[HISS] Si dangling bond back-bonded to three O atoms near the interface of SiO2 on the polar (0001) and (000-1) faces of 4H-SiC, 4.6 Å into the amorphous SiO2 from interface 1, the Si face, (0001), of 4H-SiC against SiO2, total charge +1, reaction: Si-H → bare Si + H on a nearby anion (remark: one path at one site in one model; the products have a lower arrangement; the same calculation in HSE06 missed its lab check): energy of the final state relative to the neutral passivated site alone and a hole at the valence edge of 4H-SiC = 1.69 eV